DFT results

metal-ferroelectric-metal stack of (001)-oriented Pca2_1 Hf₀.₅Zr₀.₅O₂ and Si-terminated MoSi₂(001) at zero bias, 8 cation planes thick, ordered alloy, tetragonal MoSi2 strained to fit the film, abrupt single-domain model, polarization counted from cubic fluorite, polarized from bottom to top, with one O moved from the film's outermost layer into the electrode at the top interface, one per 53 Å², neutral cell / spin-polarized r2SCAN+rVV10 on geometries relaxed without spin (remark: not checked against measurements; an unfinished lab check has two electrodes in the wrong order) / total-energy change for uptake of that oxygen atom by the electrode: 4.40 eV
a shorted capacitor of polar (Pca21) Hf0.5Zr0.5O2 (001) between RhAl(110) electrodes, 8 cation planes thick, ordered alloy, CsCl-type RhAl strained to fit the film, abrupt single-domain model, polarization counted from cubic fluorite, polarized from bottom to top, with one O moved from the film's outermost layer into the electrode at the top interface, one per 79 Å², neutral cell / r2SCAN+rVV10 (remark: not checked against measurements; an electrode reconstructed; the defect is spread over several sites; an unfinished lab check has two electrodes in the wrong order) / total-energy change for uptake of that oxygen atom by the electrode: 3.17 eV
a shorted capacitor of polar (Pca21) Hf0.5Zr0.5O2 (001) between RuAl(110) electrodes, 8 cation planes thick, ordered alloy, CsCl-type RuAl strained to fit the film, abrupt single-domain model, polarization counted from cubic fluorite, polarized from bottom to top, with one O moved from the film's outermost layer into the electrode at the top interface, one per 79 Å², neutral cell / PBEsol on r2SCAN+rVV10 geometries (remark: not checked against measurements; an unfinished lab check has two electrodes in the wrong order) / total-energy change for uptake of that oxygen atom by the electrode: 2.31 eV
ferroelectric Pca2_1 Hf₀.₅Zr₀.₅O₂(001) film sandwiched between O-terminated IrO₂(100) electrodes under short-circuit conditions, 8 cation planes thick, ordered alloy, rutile IrO2 strained to fit the film, abrupt single-domain model, polarization counted from cubic fluorite, polarized from bottom to top, with one O moved from the film's outermost layer into the electrode at the bottom interface, one per 79 Å², neutral cell / RPBE on r2SCAN+rVV10 geometries (remark: not checked against measurements; the defect is spread over several sites; an unfinished lab check has two electrodes in the wrong order; the film became distorted at an interface) / total-energy change for uptake of that oxygen atom by the electrode: 5.11 eV
IrAl(110)/Pca2_1-Hf₀.₅Zr₀.₅O₂(001)/IrAl(110) heterostructure under short-circuit boundary conditions, 8 cation planes thick, ordered alloy, CsCl-type IrAl strained to fit the film, abrupt single-domain model, polarization counted from cubic fluorite, polarized from bottom to top, with one O moved from the film's outermost layer into the electrode at the bottom interface, one per 79 Å², neutral cell / PBEsol on r2SCAN+rVV10 geometries (remark: not checked against measurements; an unfinished lab check has two electrodes in the wrong order) / total-energy change for uptake of that oxygen atom by the electrode: 2.77 eV
metal-ferroelectric-metal stack of (001)-oriented Pca2_1 Hf₀.₅Zr₀.₅O₂ and Si-terminated WSi₂(001) at zero bias, 8 cation planes thick, ordered alloy, tetragonal WSi2 strained to fit the film, abrupt single-domain model, polarization counted from cubic fluorite, polarized from bottom to top, with one O moved from the film's outermost layer into the electrode at the bottom interface, one per 53 Å², neutral cell / PBEsol with a finer k-mesh on r2SCAN+rVV10 geometries (remark: not checked against measurements; an unfinished lab check has two electrodes in the wrong order) / total-energy change for uptake of that oxygen atom by the electrode: 3.46 eV
short-circuited Mo(110)/Hf₀.₅Zr₀.₅O₂(001)/Mo(110) capacitor with a polar Pca2_1 film, 8 cation planes thick, ordered alloy, bcc Mo strained to fit the film, abrupt single-domain model, polarization counted from cubic fluorite, polarized from bottom to top, with one O moved from the film's outermost layer into the electrode at the top interface, one per 79 Å², neutral cell / r2SCAN+rVV10 (remark: not checked against measurements; an unfinished lab check has two electrodes in the wrong order) / total-energy change for uptake of that oxygen atom by the electrode: 2.56 eV